Calculations on hexagonal lanthanum oxysulfide ((11-20) biaxial strain, ε = +2.4%) with DFT (PBEsol) yield a strain energy of 11.38 meV atom⁻¹ and an average in-plane stress (σ_xx + σ_yy)/2 (tensile > 0) of 3.995 GPa.

With DFT (PBE), we obtain for orthorhombic AuAgSe in #62 (using the AgTlSe cell parameters) an average distance from each atom to its closest neighbor of 2.552 Å and an average Au-site bond length (14 nearest neighbors) of 3.631 Å.

With PET-OMAD-S (machine-learned potential), we obtain for monoclinic Al2In4As5Sb in #8 ((100) biaxial strain, ε = +1%) a strain energy of 1.793 meV atom⁻¹ and an average in-plane stress (σ_xx + σ_yy)/2 (tensile > 0) of 1.045 GPa.

With PET-MAD-S 1.6 (machine-learned potential), we obtain for ScInN2 in C2/m (+1% biaxial strain in the (001) plane, other dimensions held) a strain energy of 3.371 meV atom⁻¹ and an average in-plane stress (σ_xx + σ_yy)/2 (tensile > 0) of 4.441 GPa.